HSE06 run on Rb3CuI2 in Immm finished: longest Rb–X distance (X = first-shell neighbor) = 3.720 Å